Computed values

We ran r²SCAN on the 11 non-hydroxyl O atoms (those within 4 Å of the defect) at interstitial H (charge +1; as a hydroxyl; nearest metals In at 2.5 Å, In at 2.6 Å, In at 2.7 Å, In at 2.8 Å and Zn at 2.9 Å) in amorphous In-Zn-O with In:Zn = 5:1 (remark: not checked against measurements; a learned potential made the glass; without the cell's charged background, about 0.2 eV higher per unit of positive charge) and found that its mean initial-state O 1s binding-energy shift (relative to the same atoms without the defect) is 0.09 eV.
We ran r²SCAN on the 13 O atoms (those within 4 Å of the defect) at an O vacancy holding one H (charge +1; as H on metal; the missing O was bonded to 1 In, 1 Ga and 2 Zn; nearest metals Ga at 1.8 Å, Zn at 2.2 Å, In at 2.5 Å, Zn at 2.9 Å and Ga at 3.2 Å) in amorphous phase of In-Ga-Zn-O with 1:1:2 cation stoichiometry (remark: not checked against measurements; a learned potential made the glass; without the cell's charged background, about 0.2 eV higher per unit of positive charge) and found that its mean initial-state O 1s binding-energy shift (relative to the same atoms without the defect) is 0.12 eV.
We ran r²SCAN on the 11 O atoms (those within 4 Å of the defect) at interstitial H (charge -1; as H on metal; nearest metals Zn at 1.5 Å, Zn at 2.0 Å, Zn at 2.7 Å, Zn at 2.8 Å and Zn at 3.0 Å) in amorphous Ga-Zn oxide (Ga:Zn = 1:5) (remark: not checked against measurements; a learned potential made the glass; usually not the lowest form at this charge; without the cell's charged background, about 0.2 eV higher per unit of positive charge) and found that its mean initial-state O 1s binding-energy shift (relative to the same atoms without the defect) is -0.11 eV.
When the 19 O atoms (those within 4 Å of the defect) at an O vacancy with one H 4.2 Å away (charge -1; as H on metal; the missing O was bonded to 4 Zn; the metals nearest to the vacant site are Zn at 1.5 Å, Zn at 1.7 Å, In at 2.1 Å, Zn at 2.7 Å and Zn at 3.3 Å) in amorphous phase of In-Ga-Zn-O with 1:1:4 cation stoichiometry is calculated with r²SCAN (remark: not checked against measurements; a learned potential made the glass; it may ionize in a larger cell; metals trap two of the electrons, and in HSE06 such forms are almost never as stable as charge +1; without the cell's charged background, about 0.2 eV higher per unit of positive charge), the mean initial-state O 1s binding-energy shift (relative to the same atoms without the defect) is -0.14 eV.
We ran r²SCAN on the 15 O atoms (those within 4 Å of the defect) at an O vacancy with one H 2.5 Å away (charge -1; as H on metal; the missing O was bonded to 3 In; the metals nearest to the vacant site are In at 1.9 Å, In at 2.2 Å, In at 2.4 Å, In at 2.5 Å and Ga at 3.6 Å) in amorphous In-Ga-Zn oxide (In:Ga:Zn = 5:1:6) (remark: not checked against measurements; a learned potential made the glass; it may ionize in a larger cell; metals trap two of the electrons, and in HSE06 such forms are almost never as stable as charge +1; includes a lasting rearrangement of the glass; without the cell's charged background, about 0.2 eV higher per unit of positive charge) and found that its mean initial-state O 1s binding-energy shift (relative to the same atoms without the defect) is 0.02 eV.
When the 12 O atoms (those within 4 Å of the defect) at an O vacancy (charge +2; the missing O was bonded to 1 Ga and 3 Zn; nearest metals Zn at 2.0 Å, Zn at 2.5 Å, Zn at 2.8 Å, Zn at 2.8 Å and Ga at 3.0 Å) in amorphous phase of In-Ga-Zn-O with 1:3:6 cation stoichiometry is calculated with r²SCAN (remark: not checked against measurements; a learned potential made the glass; includes a lasting rearrangement of the glass; without the cell's charged background, about 0.2 eV higher per unit of positive charge), the mean initial-state O 1s binding-energy shift (relative to the same atoms without the defect) is 0.17 eV.